Calculated properties

HISS predicts that oxygen atom at a regular site near the amorphous HfO₂/amorphous InGaZnO₄ interface (2.0 Å into the amorphous InGaZnO4 from interface 2, total charge +1, reaction: O-H → H on another O, sought towards the channel's middle) (remark: one path at one site in one model; may include a change elsewhere in the stack; not checked against measurements) has a reaction energy (final less initial state) of -0.60 eV.
HISS predicts that a dangling bond of N3≡Si• type near the Si₃N₄ interface with both polar faces of GaN (5.1 Å into the amorphous Si3N4 from interface 2, the N face, (000-1), of GaN against Si3N4, total charge 0, reaction: Si-H + H′2 → Si-H′ + HH′) (remark: one path at one site in one model; not checked against measurements) has a reaction energy (final less initial state) of 0.00 eV.
RPBE gives a-Al₂O₃/a-SiO₂ interface with a nearby oxygen vacancy (6.1 Å into the amorphous SiO2 from interface 1, total charge 0, reaction: among the atoms of Si-Si + H2, a step that breaks H-H and forms Si-H and Si-H) (remark: one path at one site in one model; may include a change elsewhere in the stack; not checked against measurements) a reaction energy (final less initial state) of -2.54 eV.
RPBE gives an As dangling bond (backed by one Al, one Ga and one In) near the interface of Al2O3 on As-terminated In0.5Ga0.5As(001) (1.0 Å into the In0.5Ga0.5As from interface 2, the lower As-terminated (001) face of In0.5Ga0.5As against Al2O3, total charge 0, reaction: As-H + HF → As-F + H2) (remark: one path at one site in one model; an end point may not be fully relaxed; the path dips below its start; not checked against measurements) a reaction energy (final less initial state) of 0.71 eV.
r²SCAN+rVV10 gives a threefold-coordinated N with a dangling bond (bonded to three Ga) near SiO₂/GaN interfaces on polar GaN faces (1.0 Å into the GaN from interface 2, the N face, (000-1), of GaN against SiO2, total charge 0, reaction: among the atoms of N-H + H′2, a step that breaks H-H and forms N-H and Si-H) (remark: one path at one site in one model; not checked against measurements) a reaction energy (final less initial state) of 0.17 eV.
HISS predicts that a regular Al-O bond near the interface of amorphous Al2O3 on β-Ga2O3(-201) (1.7 Å into the amorphous Al2O3 from interface 1, total charge 0, reaction: among the atoms of Al-O + H2, a step that breaks Al-O and forms Al-H) (remark: one path at one site in one model; an end point may not be fully relaxed; the path dips below its start; not checked against measurements) has a reaction energy (final less initial state) of -0.30 eV.
RPBE predicts that a silicon dangling bond with two O back-bonds and one Si back-bond near the SiO₂/Si(001) interface (model no. 2) (0.9 Å into the amorphous SiO2 from interface 1, total charge 0, reaction: Si• + HCl → Si-Cl + H) (remark: one path at one site in one model; not checked against measurements) has a reaction energy (final less initial state) of 0.37 eV.
HISS gives host Zn-O bond close to the interface of an amorphous Al₂O₃ film on amorphous InGaZn₄O₇ (0.2 Å into the amorphous Al2O3 from interface 1, total charge 0, reaction: among the atoms of Zn-O + HF, a step that breaks Zn-O, O-H, O-Al, Al-O, Al-O, Al-O, Al-O and F-H and forms Ga-O, O-Al, O-Al, O-Al, Al-O, Al-F, Al-O, Al-O, Al-O, Al-F, Al-O and O-H) (remark: one path at one site in one model; an end point may not be fully relaxed; may include a change elsewhere in the stack; the path dips below its start; the products have a lower arrangement; not checked against measurements) a reaction energy (final less initial state) of -0.77 eV.
r²SCAN+rVV10 gives a-HfO₂/a-In₂O₃ interface with a nearby oxygen vacancy (1.0 Å into the amorphous HfO2 from interface 1, total charge 0, reaction: the O vacancy + H2 → 2 H on its cations) (remark: one path at one site in one model; an end point may not be fully relaxed; may include a change elsewhere in the stack; the path dips below its end; not checked against measurements) a reaction energy (final less initial state) of -1.11 eV.
HSE06 predicts that a Si dangling bond back-bonded to three Si atoms near the Al₂O₃/Si(001) interface (0.9 Å into the Si from interface 1, the upper (001) face of Si against Al2O3, total charge 0, reaction: Si-H + H2O → Si-OH + H2) (remark: one path at one site in one model; an end point may not be fully relaxed; the path dips below its end; not checked against measurements) has a reaction energy (final less initial state) of -0.28 eV.
r²SCAN predicts that threefold-coordinated Si atom bonded to two Si and one O, close to the HfO₂/Si(001) interface (0.4 Å into the Si from interface 1, the upper (001) face of Si against HfO2, total charge +1, reaction: Si-H + H on an anion → bare Si + H2) (remark: one path at one site in one model; the end was held apart, and is no minimum; the same calculation in HSE06 missed its lab check) has a reaction energy (final less initial state) of 2.21 eV.
r²SCAN gives an O vacancy near the interface between monoclinic HfO₂(001) and amorphous SiO₂, HfO₂ on top (5.9 Å into the monoclinic HfO2 from interface 1, total charge +1, reaction: H in the O vacancy → the vacancy + H on a nearby anion) (remark: one path at one site in one model; not checked against measurements) a reaction energy (final less initial state) of 2.93 eV.
LC-ωPBE predicts that a dangling bond of N3≡Ga• type near the SiO₂ interface with both polar faces of Al₀.₂₅Ga₀.₇₅N (0.6 Å into the Al0.25Ga0.75N from interface 1, the metal face, (0001), of Al0.25Ga0.75N against SiO2, total charge 0, reaction: among the atoms of Ga• + HF, a step that breaks O-H and forms O-H) (remark: one path at one site in one model; the reactants have a lower arrangement; not checked against measurements) has a reaction energy (final less initial state) of 0.41 eV.
HSE06 gives a-Al₂O₃/a-InGaZnO₄ interface with a nearby oxygen vacancy (2.4 Å into the amorphous InGaZnO4 from interface 1, total charge +1, reaction: H in the O vacancy → the vacancy + H on a nearby anion) (remark: one path at one site in one model; the reactants have a lower arrangement; the products have a lower arrangement; not checked against measurements) a reaction energy (final less initial state) of 0.16 eV.
HSE06 predicts that an O vacancy near the interface of HfO₂/SiO₂ on the (001) surface of Si (1.1 Å into the amorphous HfO2 from interface 2, the first interface of SiO2 with HfO2, total charge 0, reaction: the O vacancy + H2 → 2 H on its cations) (remark: one path at one site in one model; the start was held apart, and is no minimum; the H2 is bound to the site; not checked against measurements) has a reaction energy (final less initial state) of -2.48 eV.
r²SCAN+rVV10 predicts that a regular Si-O bond near the boundary between an amorphous SiO₂ layer and its amorphous InGaZnO₄ underlayer (model 2) (0.8 Å into the amorphous SiO2 from interface 2, total charge 0, reaction: Si-O + H2 → Si-H + H-O) (remark: one path at one site in one model; not checked against measurements) has a reaction energy (final less initial state) of 1.49 eV.
HSE06 predicts that a regular Al-O bond near the interface of Al2O3 on Al0.25Ga0.75N(0001) (1.6 Å into the amorphous Al2O3 from interface 1, the Ga face, (0001), of Al0.25Ga0.75N against Al2O3, total charge 0, reaction: among the atoms of Al-O + H2O, a step that breaks Ga-O, O-Al, O-Al, Al-O and O-H and forms Ga-O, Al-O, O-H, O-Al, Al-O, Al-O and Al-O) (remark: one path at one site in one model; not checked against measurements) has a reaction energy (final less initial state) of -0.61 eV.
LC-ωPBE predicts that a Ge dangling bond (backed by two Ge and one O) near the interface of Al2O3 on Ge(001) (0.3 Å into the Ge from interface 2, the lower (001) face of Ge against Al2O3, total charge 0, reaction: Ge• + H2 → Ge-H + H) (remark: one path at one site in one model; the released atom ends up bonded, not free; an end point may not be fully relaxed; the path dips below its start; not checked against measurements) has a reaction energy (final less initial state) of 0.03 eV.
r²SCAN+rVV10 predicts that an S vacancy near the interface of amorphous Al2O3 on monolayer MoS2 (1.5 Å into the monolayer MoS2 from interface 1, total charge 0, reaction: the S vacancy + H2 → 2 H on its cations) (remark: one path at one site in one model; not checked against measurements) has a reaction energy (final less initial state) of -0.26 eV.
RPBE gives N_2O≡Si dangling bond near the Si(001)/Si₄O₅N₂ interface (4.1 Å into the amorphous Si4O5N2 from interface 1, total charge 0, reaction: Si-H + H2O → Si-OH + H2) (remark: one path at one site in one model; an end point may not be fully relaxed; not checked against measurements) a reaction energy (final less initial state) of -2.10 eV.
HISS gives a silicon dangling bond with three carbon back bonds near the interface between SiO₂ and the polar surfaces of 4H-SiC (0.8 Å into the 4H-SiC from interface 1, the Si face, (0001), of 4H-SiC against SiO2, total charge -1, reaction: Si-H + H in a bond of the channel → bare Si + H2) (remark: one path at one site in one model; the bonds that change differ from those named; an end point may not be fully relaxed; the path dips below its end; the reactants have a lower arrangement; the same calculation in HSE06 missed its lab check) a reaction energy (final less initial state) of -0.67 eV.
HISS gives an N vacancy near the interface of Si3N4 on Si(001) (2.1 Å into the amorphous Si3N4 from interface 1, total charge +2, reaction: H in the N vacancy → the vacancy + H on a nearby anion) (remark: one path at one site in one model; the products have a lower arrangement; not checked against measurements) a reaction energy (final less initial state) of 1.05 eV.
r²SCAN predicts that a silicon dangling bond back-bonded to three oxygen atoms near the interface of SiO₂ with Si₀.₇₅Ge₀.₂₅(110) coherently strained to Si (4.3 Å into the amorphous SiO2 from interface 2, total charge 0, reaction: Si• + H2 → Si-H + H) (remark: one path at one site in one model; the reactants have a lower arrangement; the products have a lower arrangement; the same calculation in HSE06 missed its lab check) has a reaction energy (final less initial state) of 0.18 eV.
r²SCAN+rVV10 gives host Si-O bond close to the interface of an amorphous La₂O₃ film on amorphous SiO₂ (2.7 Å into the amorphous SiO2 from interface 1, total charge 0, reaction: Si-O + H2O → Si-OH + H-O) (remark: one path at one site in one model; not checked against measurements) a reaction energy (final less initial state) of -1.57 eV.
LC-ωPBE predicts that a Ge dangling bond back-bonded to three Ge atoms near the GeO₂/Ge(001) interface (1.5 Å into the Ge from interface 2, total charge 0, reaction: Ge• + HF → Ge-F + H) (remark: one path at one site in one model; the released atom ends up bonded, not free; the reactants have a lower arrangement; not checked against measurements) has a reaction energy (final less initial state) of 0.37 eV.
LC-ωPBE gives a C3≡Si• dangling bond near the Al₂O₃/4H-SiC(0001) interface (0.9 Å into the 4H-SiC from interface 1, the Si face, (0001), of 4H-SiC against Al2O3, total charge 0, reaction: Si• + H2 → Si-H + H) (remark: one path at one site in one model; the end was held apart, and is no minimum; the same calculation in HSE06 missed its lab check) a reaction energy (final less initial state) of 0.16 eV.
HISS predicts that an O vacancy near the interface of orthorhombic Hf0.5Zr0.5O2(100) on amorphous SiO2 (0.7 Å into the orthorhombic Hf0.5Zr0.5O2 from interface 1, total charge 0, reaction: the O vacancy + H2 → 2 H on its cations) (remark: one path at one site in one model; the start was held apart, and is no minimum; the H2 is bound to the site; not checked against measurements) has a reaction energy (final less initial state) of -2.24 eV.
HSE06 predicts that a-HfO₂/a-InGaZn₄O₇ interface with a nearby oxygen vacancy (6.6 Å into the amorphous InGaZn4O7 from interface 2, total charge +1, reaction: H in the O vacancy → the vacancy + H on a nearby anion) (remark: one path at one site in one model; an end point may not be fully relaxed; the path dips below its start; the products have a lower arrangement; not checked against measurements) has a reaction energy (final less initial state) of 0.22 eV.
r²SCAN gives a Si dangling bond (backed by one Ge, one O and one Si) near the interface of HfO₂/SiO₂ on Si₀.₇₅Ge₀.₂₅(001) strained to Si (0.6 Å into the Si0.75Ge0.25 from interface 1, the upper (001) face of Si0.75Ge0.25 against SiO2, total charge 0, reaction: among the atoms of Si-Cl + H2O, a step that breaks Si-Cl and O-H and forms Si-O, Hf-Cl and O-H) (remark: one path at one site in one model; not checked against measurements) a reaction energy (final less initial state) of -2.02 eV.
HISS gives host Ga-O bond close to the interface of an amorphous HfO₂ film on amorphous InGa₃Zn₂O₈ (2.2 Å into the amorphous InGa3Zn2O8 from interface 1, total charge 0, reaction: Ga-O + HF → Ga-F + H-O) (remark: one path at one site in one model; the bonds that change differ from those named; an end point may not be fully relaxed; the path dips below its start; the path dips below its end; the products have a lower arrangement; not checked against measurements) a reaction energy (final less initial state) of 0.16 eV.
HISS gives a Si dangling bond (backed by two O and one Ge) near the interface of SiO2 on Ge(001) (1.1 Å into the amorphous SiO2 from interface 2, total charge 0, reaction: Si-H → bare Si + H in a nearby bond) (remark: one path at one site in one model; the same calculation in HSE06 missed its lab check) a reaction energy (final less initial state) of 2.76 eV.
HISS gives a-Al₂O₃/a-In₃GaZn₂O₈ interface with a nearby oxygen vacancy (2.2 Å into the amorphous Al2O3 from interface 1, total charge +1, reaction: H in the O vacancy → the vacancy + H on a nearby anion) (remark: one path at one site in one model; an end point may not be fully relaxed; the path dips below its start; the reactants have a lower arrangement; the products have a lower arrangement; not checked against measurements) a reaction energy (final less initial state) of 0.49 eV.